Calculated properties

Calculations on Ti2Ru4AlSi (112) [P4/mmm, #123] with r²SCAN yield a work function of 4.52 eV.
Calculations on TiSn4Ge3O12 [R-3, #148] with r²SCAN yield a bulk modulus of 34 GPa.
Calculations on LiRhAl2 [Cmcm, #63] with r²SCAN yield a shear modulus of 75 GPa and a Young's modulus of 185 GPa.
With r2SCAN+rVV10, we obtain for BiSb2Te3 (0001) [P-3m1, #164] a work function of 4.55 eV.